Calculations on PbGeWO5 (C2/m) with DFT-r2SCAN yield a crystallographic density Dx of 6.42 g/cc and a cohesive energy of 5.37 eV atom⁻¹.
With r2SCAN+rVV10, we obtain for Ba3ThS7 (Imm2) a crystallographic density Dx of 4.65 g/cc, a signed distance to the hull of all other phases (positive above) of -7 meV atom⁻¹ and a cohesive energy of 5.17 eV atom⁻¹.
Calculations on In3Te2 (R-3m) with r2SCAN+rVV10 yield a crystallographic density Dx of 6.48 g/cc, a signed distance to the hull of all other phases (positive above) of 38 meV atom⁻¹, a cohesive energy of 2.90 eV atom⁻¹ and a DOS(EF) of 0.29 per eV per atom.
With DFT-PBEsol, we obtain for ScHf3N4Te2 (P-3m1) a crystallographic density Dx of 9.14 g/cc, a signed distance to the hull of all other phases (positive above) of 55 meV atom⁻¹ and a DOS(EF) of 0.13 per eV per atom.
With DFT-r2SCAN, we obtain for Ni3CuGa6 (P3m1) a crystallographic density Dx of 7.90 g/cc, a signed distance to the hull of all other phases (positive above) of -4 meV atom⁻¹, a cohesive energy of 3.83 eV atom⁻¹ and a DOS(EF) of 0.23 per eV per atom.
With DFT-r2SCAN, we obtain for YBeSiO4(OH) (P21/c) a crystallographic density Dx of 3.87 g/cc, a signed distance to the hull of all other phases (positive above) of -31 meV atom⁻¹ and a cohesive energy of 6.25 eV atom⁻¹. As measured, it has a density of 3.88 g/cm³ (hingganite).
With DFT-r2SCAN, we obtain for TaNi5Be2 (Cmmm) a crystallographic density Dx of 9.45 g/cc, a signed distance to the hull of all other phases (positive above) of 262 meV atom⁻¹, a cohesive energy of 4.99 eV atom⁻¹ and a DOS(EF) of 0.52 per eV per atom.
With r2SCAN+rVV10, we obtain for KIn3Te5 (P213) a crystallographic density Dx of 5.25 g/cc, a signed distance to the hull of all other phases (positive above) of 30 meV atom⁻¹ and a cohesive energy of 2.97 eV atom⁻¹.
Calculations on Rb2Ir2PtGe3 (Cmcm) with DFT-r2SCAN yield a crystallographic density Dx of 8.28 g/cc, a signed distance to the hull of all other phases (positive above) of 46 meV atom⁻¹, a cohesive energy of 4.50 eV atom⁻¹ and a DOS(EF) of 0.18 per eV per atom.
With r2SCAN+rVV10, we obtain for V2Mo2O11 (P-1) a crystallographic density Dx of 3.94 g/cc and a cohesive energy of 5.80 eV atom⁻¹.
Calculations on CaFeSiO5 (C2/c) with DFT-r2SCAN yield a crystallographic density Dx of 3.84 g/cc, a signed distance to the hull of all other phases (positive above) of 22 meV atom⁻¹ and a cohesive energy of 5.76 eV atom⁻¹.
Calculations on Cs3SbO (P-4m2) with DFT-r2SCAN yield a crystallographic density Dx of 4.37 g/cc, a signed distance to the hull of all other phases (positive above) of 78 meV atom⁻¹ and a cohesive energy of 2.46 eV atom⁻¹.
With r2SCAN+rVV10, we obtain for NaRaBiTe3 (Cmcm) a crystallographic density Dx of 6.60 g/cc, a signed distance to the hull of all other phases (positive above) of 67 meV atom⁻¹ and a cohesive energy of 3.17 eV atom⁻¹.
Calculations on Ga3AsS3 (Cm) with r2SCAN+rVV10 yield a crystallographic density Dx of 4.10 g/cc, a signed distance to the hull of all other phases (positive above) of 19 meV atom⁻¹ and a cohesive energy of 3.74 eV atom⁻¹.
Calculations on LiCuAlBS4 (Pc) with DFT-r2SCAN yield a crystallographic density Dx of 2.93 g/cc, a signed distance to the hull of all other phases (positive above) of 27 meV atom⁻¹ and a cohesive energy of 4.32 eV atom⁻¹.
With r2SCAN+rVV10, we obtain for ordered Mg1.5Hg0.5SnSe4 (C2/m) a crystallographic density Dx of 5.63 g/cc, a signed distance to the hull of all other phases (positive above) of 44 meV atom⁻¹ and a cohesive energy of 3.29 eV atom⁻¹.
With DFT-r2SCAN, we obtain for Cs4La7Th5Ge10Se14 (P1) a crystallographic density Dx of 5.76 g/cc, a signed distance to the hull of all other phases (positive above) of 148 meV atom⁻¹, a cohesive energy of 4.82 eV atom⁻¹ and a DOS(EF) of 0.17 per eV per atom.
With DFT-r2SCAN, we obtain for CuTi27N21 (Cm) a crystallographic density Dx of 5.25 g/cc, a cohesive energy of 6.41 eV atom⁻¹ and a DOS(EF) of 0.476 per eV per atom.
With r2SCAN+rVV10, we obtain for eulytite (Bi4Si3O12) a crystallographic density Dx of 6.87 g/cc, a signed distance to the hull of all other phases (positive above) of -18 meV atom⁻¹ and a cohesive energy of 5.32 eV atom⁻¹. Experimentally, it has a density of 6.8 g/cm³ (single crystal).
Calculations on RhCdSn (F-43m) with DFT-r2SCAN yield a crystallographic density Dx of 8.91 g/cc, a signed distance to the hull of all other phases (positive above) of 71 meV atom⁻¹, a cohesive energy of 3.53 eV atom⁻¹ and a DOS(EF) of 0.51 per eV per atom.
With DFT-PBEsol, we obtain for MoSi2-type Au2Al (I4/mmm) a crystallographic density Dx of 14.44 g/cc, a signed distance to the hull of all other phases (positive above) of 9 meV atom⁻¹ and a DOS(EF) of 0.24 per eV per atom.
Calculations on MgIn2Se4 (Imma) with r2SCAN+rVV10 yield a crystallographic density Dx of 5.31 g/cc, a signed distance to the hull of all other phases (positive above) of 10 meV atom⁻¹ and a cohesive energy of 3.46 eV atom⁻¹.
With DFT-r2SCAN, we obtain for OsAs2Se (P21/c) a crystallographic density Dx of 8.81 g/cc, a signed distance to the hull of all other phases (positive above) of -12 meV atom⁻¹ and a cohesive energy of 4.37 eV atom⁻¹.
With r2SCAN+rVV10, we obtain for Sr2GaPbN (P21/m) a crystallographic density Dx of 6.01 g/cc, a signed distance to the hull of all other phases (positive above) of 2 meV atom⁻¹, a cohesive energy of 3.71 eV atom⁻¹ and a DOS(EF) of 0.10 per eV per atom.